{"formula": "SnSb2", "sg": "P4/mmm, #123", "xc": "r2SCAN+rVV10", "energy of formation [eV per atom]": 0.1}
{"formula": "LiMoOCl2F3", "sg": "P-1", "xc": "r2SCAN+rVV10", "energy of formation [eV per atom]": -2.3}